- orthorhombic Y2CrFe3Co2C2 (Fmmm): DFT-PBEsol mixing enthalpy with respect to P4/mmm YFe2CoC and P4/mmm YCr2CoC -0.468 meV atom⁻¹, ν (Hill average) 0.283, longitudinal wave velocity of the polycrystalline aggregate 6.154 km s⁻¹, speed of sound (shear waves, polycrystal) 3.386 km s⁻¹, Debye temperature from elastic constants 493.1 K